Calculated properties

- monoclinic Zr5Ge2 (No. 15): r²SCAN mean E_vac for a set of vacancies 1.95 eV
- trigonal GaCoMn (No. 164): r²SCAN mean E_vac for a set of vacancies 0.68 eV
- hexagonal Co3MnNb2 (No. 194): r²SCAN mean E_vac for a set of vacancies 1.93 eV
- Np2Ru3Ge (R-3m): r²SCAN mean E_vac for a set of vacancies 1.73 eV
- orthorhombic CoMgSm (No. 63): r²SCAN mean E_vac for a set of vacancies 1.56 eV
- LiNiBi2 (P-3m1): r²SCAN mean E_vac for a set of vacancies 0.92 eV
- orthorhombic Fe4Lu3Ge4 (No. 71): r²SCAN mean E_vac for a set of vacancies 1.60 eV
- tetragonal Bi2La2Ca (No. 139): r²SCAN mean E_vac for a set of vacancies 0.92 eV
- hexagonal Pb3Y5 (No. 193): r2SCAN+rVV10 mean E_vac for a set of vacancies 1.73 eV
- hexagonal Cu3Sc2Si (No. 194): r²SCAN mean E_vac for a set of vacancies 1.46 eV
- tetragonal Ga4Co2Mn (No. 123): r²SCAN mean E_vac for a set of vacancies 0.49 eV
- TmCuGa (Pnma): r²SCAN mean E_vac for a set of vacancies 1.89 eV
- Ag3AuIn (Pnma): r²SCAN mean E_vac for a set of vacancies 0.44 eV
- Zr4Al3 (P6/mmm): r²SCAN mean E_vac for a set of vacancies 2.32 eV
- orthorhombic Sn3Co2Fe (No. 51): r²SCAN mean E_vac for a set of vacancies 0.86 eV
- CaCu5-type Fe5Y: r²SCAN mean E_vac for a set of vacancies 2.20 eV
- cubic Ni12Fe17 (No. 217): r²SCAN mean E_vac for a set of vacancies 1.35 eV
- L12 In3Y: r²SCAN mean E_vac for a set of vacancies 0.65 eV
- orthorhombic Ni5Co2Li (No. 42): r²SCAN mean E_vac for a set of vacancies 1.57 eV
- Zr3Al (Pm-3m): r²SCAN mean E_vac for a set of vacancies 2.22 eV
- CuSn2Sb3 (Cc): r2SCAN+rVV10 mean E_vac for a set of vacancies 1.16 eV
- monoclinic AlZnLa (No. 12): r²SCAN mean E_vac for a set of vacancies 1.55 eV
- monoclinic Pt2Ge5 (No. 15): r²SCAN mean E_vac for a set of vacancies 0.05 eV
- orthorhombic BiPtPd2 (No. 51): r2SCAN+rVV10 mean E_vac for a set of vacancies 0.46 eV